| crystal | system | method | remark | electric quadrupole interaction constant C_Q(⁶⁷Zn) [MHz] |
|---|---|---|---|---|
| amorphous InGaZnO4 of low density (4.75 g/cm³) | Zn atom (bonded to 4 O at 1.91 to 2.05 Å), defect-free, quenched sample 2 | HSE06 on r2SCAN geometries | such values missed their lab check; a learned potential made the glass | -19.3 |